First-principles data

RuO(tmm) adsorbed on Ru(0001), tmm: trimethylenemethane
functional: rev-vdW-DF2
remark: this method missed its lab check
formation energy (against Ru(s), CH4(g), H2O(g) and H2(g)): 3.29 eV

nitrogen incorporated in place of oxygen in an amorphous oxide of In, Ga and Zn in the atomic ratio 3:2:1, O position, pre-defect bond distances (Å): 1.91 (Ga), 2.17 (In), 2.21 (In), 2.24 (Zn), E_C − E_F = 0, ref. ½N2 and ½O2
functional: r2SCAN
remark: a learned potential made the glass; not checked against measurements, and a related check on crystals missed; one site in one model
formation energy (charge +1): 5.62 eV
formation energy (charge -1): 4.15 eV

CH3CNC(CH2)CH2 on Al-terminated θ-CuAl2(001)
functional: optB88-vdW//rev-vdW-DF2
remark: the same calculation in rev-vdW-DF2 missed its lab check
formation energy (against CH4(g), NH3(g) and H2(g)): 4.05 eV

Mo2N(001) slab (β phase, Mo/N termination) with Mo(HI)NI2 adsorbed
functional: rev-vdW-DF2
remark: this method missed its lab check; some starts fell apart, so it may be short-lived
formation energy (against Mo(s), HI(g), NH3(g) and H2(g)): -4.13 eV

CH2NC adsorbed on the Mo (111) facet
functional: RPBE//rev-vdW-DF2
remark: the same calculation in rev-vdW-DF2 missed its lab check
formation energy (against CH4(g), NH3(g) and H2(g)): 3.08 eV

F_O in amorphous Ga-Zn oxide (Ga:Zn = 2:1), O site, d(Ga–O) = 1.89, 1.93, 1.96 Å in the defect-free cell, E_F = E_CBM, chemical potentials from ½F2 and ½O2
functional: r2SCAN
remark: a learned potential made the glass; not checked against measurements; one site in one model; includes a lasting rearrangement of the glass
formation energy (charge -1): -0.32 eV

Co(CH3NC(CH3)NCH2)(Me-amd) adsorbed on Co(0001), Me-amd: N,N'-dimethylacetamidinate
functional: r2SCAN+rVV10//rev-vdW-DF2
remark: the same calculation in rev-vdW-DF2 missed its lab check; its magnetic state may differ from rev-vdW-DF2's
formation energy (against Co(s), CH4(g), NH3(g) and H2(g)): 9.06 eV

H interstitial near the amorphous Al2O3/amorphous In3GaZn2O8 interface, depth 3.2 Å in a-Al2O3 from interface 1, 1 O bonds at charge +1, 2 Al + 1 Zn bonds at charge -1, Fermi level at the a-In3GaZn2O8 valence-band maximum, referenced to H2 molecules
functional: r2SCAN
remark: one site in one model; its depth differs with its charge; not checked against measurements
formation energy (charge -1): 3.96 eV

interstitial Cl in amorphous Ga2O3, at a site where it rests at charge -1 as a chloride ion, with Cl bonded to Ga at 2.24 Å, Ga at 2.67 Å, Fermi level at the conduction band minimum, against ½Cl2
functional: HISS
remark: a learned potential made the glass; not checked against measurements; one site in one model
formation energy (charge -1): -1.81 eV

N_O in amorphous Ga-Zn oxide (Ga:Zn = 1:1), for E_F at the conduction band minimum and ½N2 and ½O2 reservoirs, at the oxygen site formerly bound to gallium at 1.92 and 1.96 Å and zinc at 2.00 and 2.21 Å
functional: r2SCAN
remark: a learned potential made the glass; not checked against measurements, and a related check on crystals missed; one site in one model
formation energy (charge -1): 3.42 eV

Cl_i defect in amorphous In-Ga-Zn oxide, cation ratio In:Ga:Zn = 2:1:1, at a site where it rests at charge -1 as a chloride ion, with Cl bonded to In at 2.62 Å, In at 2.65 Å, In at 2.77 Å, In at 2.96 Å, In at 2.97 Å, Fermi level at the conduction band minimum, against ½Cl2
functional: r2SCAN
remark: a learned potential made the glass; not checked against measurements; one site in one model
formation energy (charge -1): -0.27 eV

In-on-Al substitutional defect near the amorphous Al2O3/amorphous InGaZn4O7 heterointerface, 2.1 Å into the amorphous Al2O3 from interface 1, at a site bonded to 4 O, Fermi level at the VBM of amorphous InGaZn4O7, against tetragonal In and fcc Al
functional: HSE06
remark: one site in one model; a hybrid's energy for a metal is a doubtful reference; not checked against measurements
formation energy (charge 0): 4.30 eV

oxygen vacancy near the Si2N2O/Si(001) interface, 0.1 Å into the Si from interface 2, at a site bonded to 2 Si, Fermi level at the VBM of Si, against O2 molecules
functional: HSE06
remark: one site in one model; not checked against measurements
formation energy (charge 0): 5.20 eV

adsorbed CHCCHCHC on the Mo–Si-terminated t-MoSi2(110) surface (t = tetragonal)
functional: RPBE//rev-vdW-DF2
remark: the same calculation in rev-vdW-DF2 missed its lab check
formation energy (against CH4(g) and H2(g)): 6.83 eV

interstitial O in amorphous In2O3, at a site where it rests at charge 0 as a peroxide ion, with O bonded to In at 2.13 Å, and O bonded to In at 2.11 Å, In at 2.17 Å, Fermi level at the conduction band minimum, against ½O2
functional: DD-PBE0
remark: a learned potential made the glass; not checked against measurements, and a related check on crystals missed; one site in one model
formation energy (charge 0): 0.88 eV

adsorbed atomic C on Al-terminated Al3Ti(110)
functional: r2SCAN+rVV10//rev-vdW-DF2
remark: the same calculation in rev-vdW-DF2 missed its lab check
formation energy (against CH4(g) and H2(g)): 2.34 eV